With r2SCAN+rVV10, we obtain for the reaction SiH3CH3(g) → SiH2CH3* + H* (dissociative adsorption) at facing atoms of two dimer rows (bare Si and bare Si) on clean Si(001)-2×1 (2.36 nm² cell) (remark: a state with two lone dangling bonds may have a lower, spin-polarized form) a change in zero-point energy from the separated reactants to the product of 0.04 eV.
Calculations on an O vacancy in amorphous In-Ga oxide (In:Ga = 3:1) (180-atom sample no. 6) with HISS (remark: a learned potential made the glass; not checked against measurements) yield a thermodynamic (+2/0) level measured downwards from the conduction band minimum, with the site optimized separately for each charge state of -0.11 eV.
Calculations on an O self-interstitial (Oᵢ) in indium gallium zinc oxide (InGaZnO₄) (P2/m) (Ga and Zn ordered in rows, charge +1, spin 1/2, about Cs symmetry, nucleus: O with 1 O at 1.31 Å and 2 In at 2.27 Å, part of the defect, 1.31 Å from the atom with the most spin) with HSE06 hybrid DFT (remark: the state is in doubt) yield an isotropic ¹⁷O HFCC of -34.3 MHz, an electron–nuclear dipolar coupling constant T for ¹⁷O (A∥ = A_iso + 2T) of -77.0 MHz, a ¹⁷O quadrupolar coupling constant C_Q of 16.0 MHz, an asymmetry of the EFG tensor of 0.76, a net spin within the atom's Voronoi cell of 0.424 electrons and a site-projected net spin of s character (PAW sphere) of 0.007 electrons.
Calculations on a wurtzite-type Al₀.₆₇Sc₀.₃₃N(0001) capacitor with Si-terminated CoSi₂(111) electrodes at zero bias (8 cation planes thick, ordered alloy with zigzag chains of the rarer cation, fluorite-type CoSi2 strained to fit the film, abrupt single-domain model, at the interface that the polarization points toward) with r2SCAN+rVV10 (remark: not checked against measurements; an electrode reconstructed) yield a Sc(film)–Co(electrode) contacts per unit interface area of 4.8 per nm², a shortest distance from a film scandium atom to an electrode cobalt atom of 2.84 Å, an average Sc(film)–Co(electrode) contact distance of 3.18 Å, an Al(film)–Co(electrode) contacts per unit interface area of 1.2 per nm², a shortest distance from a film aluminum atom to an electrode cobalt atom of 2.88 Å and an average Al(film)–Co(electrode) contact distance of 2.88 Å.
Calculations on the elementary step CHCHCHCHCH* + * → CHCHCHCCH* + H* on NbSi₂(101̄2) with Si termination with harmonic transition-state theory on optB88-vdW//rev-vdW-DF2 (remark: the same calculation in rev-vdW-DF2 missed its lab check on barriers) yield a log10(k_f/s⁻¹) at 200 °C of 6.0, a log10(k_f/s⁻¹) at 300 °C of 7.2, a log10(k_f/s⁻¹) at 400 °C of 8.1 and a log10 of the reverse rate coefficient in s⁻¹ per surface site at 300 °C, for unit coverages of the reacting species of 2.3.
With ωB97M-V//ωB97X-D3(BJ), we obtain for gaseous CrO2Me2 (name: dimethyldioxochromium) (remark: not checked against measurements; the double hybrid and the other functionals disagree) a vertical ionisation energy (VIE) of 11.17 eV.
With scalar-relativistic r2SCAN, we obtain for a neutral Re atom interacting with a neutral Hg atom in vacuum (lowest state identified, negative values mean the mercury end is negative) a dipole moment with the atoms 0.45 Å apart of 0.40 D, a dipole moment with the atoms 0.5 Å apart of -2.08 D, a dipole moment with the atoms 0.6 Å apart of -3.84 D, a dipole moment with the atoms 0.7 Å apart of -1.37 D, a dipole moment with the atoms 0.8 Å apart of -0.64 D and a dipole moment with the atoms 0.9 Å apart of -0.37 D.
With r2SCAN-D4//ωB97X-D3(BJ), we obtain for the gas-phase dissociative ionization e⁻ + TaCl5(thf) → TaCl5⁺ + THF + 2 e⁻ (thf: tetrahydrofuran) (remark: not checked against measurements) a reaction threshold energy from thermochemistry at 0 K of 11.14 eV.
With optB88-vdW//rev-vdW-DF2, we obtain for the reaction CNH* → NH* + C* on Mo/Si-terminated tetragonal MoSi2(110) (remark: the same calculation in rev-vdW-DF2 missed its lab check) a forward activation barrier from the adsorbed reactant of 1.15 eV.
With ωB97M-V/SMD//B3LYP-D4, we obtain for the intermediate in the aqueous cleavage of the Si-O bond of SiH3-OSiH3 (a cluster model of hydrogen silsesquioxane) by OH⁻ (3 further explicit waters, etchant at 1 mol/L, associative path; at this point: adduct) a Wiberg bond index (WBI) for the Si-O bond to the departing group of 0.44, an IAO net charge q(Si) of the central atom of 1.00 e and a charge of the departing O atom in the intrinsic atomic orbital basis of -1.03 e.
Calculations on rock salt ZnO with Mg on 50% of the cation sites (stress-free, one quasi-random Zn24Mg24O48 cell) with DFT-LDA (remark: the same calculation in r2SCAN+rVV10 missed its lab check) yield an energy relative to the wurtzite-type (B4) structure of -41.7 meV per formula unit.
Calculations on the perovskite compound BiAlO₃ (single-domain R3c phase at 0 K, strain fixed at the stress-free geometry, pseudocubic a ≤ b ≤ c) with DFT-LDA (remark: not checked against measurements; the cell is polar, so this may be a frozen ferroelectric's response) yield a lowest principal static dielectric constant of 34.9, a second-largest eigenvalue of the total (electronic + ionic) dielectric tensor of 64.3 and a largest principal zero-frequency dielectric constant of 64.6.
Calculations on HfO₂:Mg (3.12 cat%) in the monoclinic P21/c phase with compensating V_O on 1.56% of sites (film constrained in plane to the (111) net of the polar phase, biaxially strained by +2%, own lowest-energy orientation, alloy modeled by one Hf₃₁MgO₆₃ SQS) with HSE06 on r2SCAN+rVV10 geometries (remark: not checked against measurements) yield a calculated band-gap energy (counting any defect levels) of 5.47 eV.
With r2SCAN+rVV10, we obtain for a freestanding (011)-oriented monoclinic Hf₀.₅Zr₀.₅O₂ (P21/c) thin film with a thickness of 8 cation layers (Hf and Zr planes interleaved one by one, at the film's relaxed in-plane lattice constants, as-cut reference areas, both faces bare) (remark: not checked against measurements) a mean bond length of surface oxygen with 2 cation neighbours of 1.97 Å, a Bader partial charge averaged over surface oxygen atoms bridging 2 cations of -1.21 e, a mean bond length of surface oxygen with 3 cation neighbours of 2.12 Å and a Bader partial charge averaged over surface oxygen atoms bridging 3 cations of -1.32 e.
Calculations on a neutral Y atom interacting with a neutral La atom in vacuum (lowest state found, E(AB) − E(A) − E(B)) with scalar-relativistic Hartree-Fock (remark: not checked against measurements) yield a V(r = 0.8 Å) of 636.9 eV, a V(r = 0.9 Å) of 413.2 eV, a V(r = 1 Å) of 279.2 eV, a V(r = 1.1 Å) of 191.9 eV, a V(r = 1.2 Å) of 132.2 eV and a V(r = 1.3 Å) of 91.46 eV.
Calculations on the perovskite compound SrSnO₃ (coherent (001) layer, biaxial misfit strain u_m = +3%, Pnma phase) with DFT (PBEsol) (remark: not checked against measurements) yield a softest optical mode frequency at Γ (20 atoms per cell, LO-TO splitting not included) of 82 1/cm and a frequency of the highest zone-center optical mode (20 atoms per cell, no LO/TO splitting) of 681 1/cm.